Calculated properties

CoPd [P-6m2] was studied in r²SCAN+rVV10, where its density of states N(E) averaged over approximately E_F ± 0.2 eV equals 0.853 states/eV per atom, its degree of spin polarisation around E_F equals -68.80 % and its largest local magnetic moment (spin contribution) equals 2.227 Bohr magnetons. Measurements on CoPd (phase not stated) find an ordered moment of 1.97 μB (for Co, neutron diffraction). an AuHfTa(100) slab [No. 129] (film 6.9 angstroms in thickness) was studied in r²SCAN+SOC, where its density of states N(E) averaged over approximately E_F ± 0.2 eV equals 0.991 states/eV per atom. MoTa3 [No. 129] was studied in BEEF-vdW, where its density of states N(E) averaged over approximately E_F ± 0.2 eV equals 1.112 states/eV per atom. Within DFT (r2SCAN), an AuTe4Y5(001) slab [No. 87] (film 9.1 angstroms in thickness) is found to have a density of states N(E) averaged over approximately E_F ± 0.2 eV of 0.593 states/eV per atom. A (11-20) slab of tantalum hemicarbide (Ta2C) [No. 162] (film 10.7 angstroms in thickness) was studied in DFT (r2SCAN), where its density of states N(E) averaged over approximately E_F ± 0.2 eV equals 0.661 states/eV per atom. Within AM05, a (001) slab of NbNi2 (with a thickness of about 11 Å, orientation given in the ordered crystal's own axes) is found to have a density of states N(E) averaged over approximately E_F ± 0.2 eV of 0.675 states/eV per atom. The (11-20) surface of Zr4SiC2P [P-6m2] (8.4 Å film) was studied in DFT (PBEsol), where its density of states N(E) averaged over approximately E_F ± 0.2 eV equals 0.351 states/eV per atom. a RuV3(001) slab [No. 63] (film 8.4 angstroms in thickness) was studied in hybrid DFT (HSE06), where its density of states N(E) averaged over approximately E_F ± 0.2 eV equals 0.747 states/eV per atom. Within DFT (r2SCAN), Hf4RhZr [No. 123] is found to have a density of states N(E) averaged over approximately E_F ± 0.2 eV of 0.952 states/eV per atom. a NSc3Zn(110) slab [No. 63] (film 6.3 angstroms in thickness) was studied in DFT (r2SCAN), where its density of states N(E) averaged over approximately E_F ± 0.2 eV equals 0.834 states/eV per atom. an AlB2-type magnesium diboride(10-11) slab [No. 191] (film 12.7 angstroms in thickness) was studied in hybrid DFT (HSE06), where its density of states N(E) averaged over approximately E_F ± 0.2 eV equals 0.170 states/eV per atom. CrCo2 [Cmcm] was studied in HSE12s, where its density of states N(E) averaged over approximately E_F ± 0.2 eV equals 0.678 states/eV per atom. Within vdW-DF3-opt2, Pd2Te [No. 139] is found to have a density of states N(E) averaged over approximately E_F ± 0.2 eV of 0.477 states/eV per atom and an average electron speed at the Fermi level of 7.620 10⁵ m/s. Within hybrid DFT (HSE06), the (100) surface of Rh3Al [I4/mmm] (3.8 Å film) is found to have a density of states N(E) averaged over approximately E_F ± 0.2 eV of 0.918 states/eV per atom. Within r²SCAN+SOC, a Pt5W(010) slab [No. 65] (film 17.6 angstroms in thickness) is found to have a density of states N(E) averaged over approximately E_F ± 0.2 eV of 0.927 states/eV per atom. Within DFT (LDA), Mg3RhPt2In3 [P-62m] is found to have a density of states N(E) averaged over approximately E_F ± 0.2 eV of 0.496 states/eV per atom.